rutile SnO2, Al(Sn)–Ga(Sn), charge -1, spin 1/2, about Cs symmetry, nucleus: Sn with 6 O at 2.05 to 2.09 Å, 4.79 Å from the atom with the most spin, mean of 2 alike; PBEsol on HSE06 geometries (remark: the isotropic part lacks core polarization); ¹¹⁹Sn isotropic hyperfine parameter: 21.8 MHz; anisotropic ¹¹⁹Sn hyperfine coupling constant b (A∥ = a + 2b): -0.37 MHz